Computed values

Q: What does r2SCAN ΔSCF on r2SCAN+rVV10 geometries give for an O atom (bonded to N, and to Zr of the surface) of intact adsorbed N2O on hydroxylated monoclinic ZrO2(-111) surface (4.5 bridging OH/nm²) (adsorbed at a surface density of 0.75 × 10¹⁴ per cm²) (remark: its lab check passed, but had no case like this; less sure, as electrons probably drifted into a level that the hole pulls down)?
A: The BE(O 1s) relative to E_vac of the surface prior to adsorption (single-line experimental calibration) is 540.52 eV, the O 1s binding energy shift relative to the substrate peak is 5.86 eV and the final-state component of the O 1s CLS (referenced to the substrate line) is 1.86 eV.

Task: estimate the PBEsol ΔSCF on r2SCAN+rVV10 geometries result for an O atom (in NO; bonded to N, and to Si of the surface) of reacted NO (turned into CH3NO (with CH3 from the slab, on Si)) on amorphous SiO2 with 4.1 Si-CH3 groups/nm² (adsorbed at a surface density of 0.69 × 10¹⁴ per cm²) (remark: its lab check passed, but had no case like this; one small patch, and a learned potential made the glass; other products may be lower).
Answer: BE(O 1s) relative to E_vac of the surface prior to adsorption (single-line experimental calibration) 538.36 eV and O 1s binding energy shift relative to the substrate peak 1.05 eV